Simulation summary

formula, symmetry, system, method, remark, formation energy [eV]
orthorhombic ordered Zr0.5Ti0.5MoSi2, Pmm2, "V_Ti^{0} defect, 32 atoms per supercell, pure elements as reference", GGA-PBEsol, -, 3.00
monoclinic NaCr5Se8, C2/m, "V_Se^{0} defect (site 1 of 4), 28 atoms per supercell, pure elements as reference", r²SCAN, -, 2.53
orthorhombic La3Pt4Ge4, Immm, "V_La^{0} defect (12-fold site), 33 atoms per supercell, pure elements as reference", r²SCAN+SOC, doubtful: it includes the strain energy of another functional's geometry, 4.81
trigonal Sc3Ru2In3, P31m, "Sc_In^{0} defect, 24 atoms per supercell, pure elements as reference", PET-OMat-S (machine-learned potential), -, -0.09
trigonal SrPtTeO6, P312, "Sr_i^{0} defect, 27 atoms per supercell, pure elements as reference", HSE, -, -1.63
tetragonal Zr2NbSi2, P4/mbm, "H_i^{0} defect, 30 atoms per supercell, pure elements as reference", r²SCAN+D3(BJ)-ATM, -, -0.92
trigonal Hf3VC2As2, P3m1, "Vac_As^{0} defect (next to 6 Hf), 32 atoms per supercell, pure elements as reference", HSE, doubtful: it includes the strain energy of another functional's geometry, 2.42
tetragonal Ti5TaSb2, P-4m2, "Ti_Sb^{0} defect, 32 atoms per supercell, pure elements as reference", MACE-MPA-0 (machine-learned potential), -, 1.60